Simulation summary

When H_O (one H on an O site) in amorphous In-Ga-Zn oxide with In:Ga:Zn = 1:3:2 (site-averaged, N = 5, first shell 2 Ga + 1 Zn, EC − EF = 0, w.r.t. ½O2 and ½H2) is calculated with HSE06 hybrid DFT (remark: a learned potential made the glass; not checked against measurements; some of its traps are shallow in r2SCAN, and may ionise in a larger cell), the E^f (q = -1) is 4.42 eV.

We ran r2SCAN+rVV10 on an unsupported (001) nanosheet of 2 cation layers taken from the θ polymorph of Al2O3 (C2/m) (indices based on a 11.8 × 2.9 × 5.6 Å unit cell, bare surfaces) (remark: not checked against measurements; the film left that phase as it relaxed, and what it became depends on the search) and found that its cation layer 1 effective coordination number (layers numbered from the surface, mean of top and bottom) is 3.9.

When Hf on C's site in C [Fd-3m] (neutral) is calculated with HSE06 (partly with r2SCAN force constants) + T-matrix and Boltzmann transport (remark: the same calculation in r2SCAN missed its lab check; from a small supercell, whose images affect the defect strongly), the κ_lat(300 K) at a defect concentration of 1×10¹⁷ cm⁻³ is 2560 W/(m·K), the phononic thermal conductivity at 300 K with 1 × 10¹⁸ defects per cubic centimeter is 2270 W/(m·K), the κL at 300 K with 1 × 10¹⁹ defects/cm³ is 1360 W/(m·K) and the lattice contribution to the thermal conductivity at 300 K with 1 × 10²⁰ defects per cm³ is 376 W/(m·K).

We ran G₀W₀@r2SCAN + r2SCAN relaxation energies on the ruthenium interstitial (Ru_i) in cubic BN (remark: a lower state may be missing; less sure for a partly filled d or f shell; an unsure finite-size correction; a charge may not be stable; the host's gap may be too narrow; not converged with the cell's size; not checked against measurements) and found that its trap level Et − Ev (2+/+) is 3.99 eV.

We ran LAK on r2SCAN geometries on a Ga atom (with a share of the trapped electrons; neighbours O at 1.89, 1.91 and 2.02 Å; nearest metal Ga at 2.43 Å; 3.52 Å from the defect) at interstitial H (charge -1; as a hydroxyl; nearest metals Ga at 2.5 Å, In at 2.6 Å, Ga at 2.7 Å, Ga at 3.0 Å and Ga at 3.1 Å) in amorphous In-Ga oxide (In:Ga = 1:5) (remark: such values missed their lab check; a learned potential made the glass; metals trap two of the electrons, and in HSE06 such forms are almost never as stable as charge +1) and found that its C_Q(⁷¹Ga) is -34.2 MHz and its electric-field-gradient (EFG) asymmetry η is 0.43.

We ran harmonic transition-state theory on RPBE//rev-vdW-DF2 on the reaction Mo((CH3)3CN)2(N(CH3)2)2* → Mo((CH3)3CN)2(CH3NCH2)(N(CH3)2)* + H* on Mo(110) precovered with 3.4 N(CH3)2 per nm² (1.75 nm² cell) (remark: the layer rearranges into a higher form than its reference, and a lower one may exist; may be too fast, as any rise to the separated fragments isn't counted) and found that its log10 of the reactive sticking coefficient at 300 °C, neglecting site blocking by the layer is -72.3.

We ran r2SCAN meta-GGA on an O atom (bonded to 2 In and 1 Zn; to 2 In and 2 Zn without the defect; 3.07 Å from the defect) at an O vacancy (charge 0; the missing O was bonded to 1 In and 3 Zn; nearest metals Zn at 1.4 Å, Zn at 1.8 Å, Zn at 1.9 Å, In at 2.3 Å and Zn at 3.0 Å) in amorphous ternary oxide containing indium and zinc in a mole ratio of 1 to 1 (remark: such values missed their lab check; a learned potential made the glass) and found that its oxygen-17 quadrupolar coupling C_Q is 3.28 MHz and its electric-field-gradient (EFG) asymmetry η is 0.68.

We ran r2SCAN+rVV10//rev-vdW-DF2 on Ti(C2H5)I3* → TiI3* + C2H5* on Al-terminated Al3Ti(110) (remark: the same calculation in rev-vdW-DF2 missed its lab check; may include the slab's own magnetism; the saddle has no imaginary mode on a rigid slab) and found that its forward activation barrier from the adsorbed reactant is 0.33 eV.